Computed values

## V3Mo4 in I4/mmm
MACE-MPA-0 (machine-learned potential) results
remark: without LO-TO splitting
maximum zone-center phonon frequency (no LO-TO splitting): 300 cm⁻¹

## LiAgSO4 in I-4
MACE-MPA-0 (machine-learned potential) results
remark: without LO-TO splitting
maximum zone-center phonon frequency (no LO-TO splitting): 1010 cm⁻¹

## FePd3 in I4/mmm
GGA-PBEsol results
remark: without LO-TO splitting
maximum zone-center phonon frequency (no LO-TO splitting): 226 cm⁻¹

## Ru5PdGa6 in Immm
GGA-PBEsol results
remark: without LO-TO splitting
maximum zone-center phonon frequency (no LO-TO splitting): 248 cm⁻¹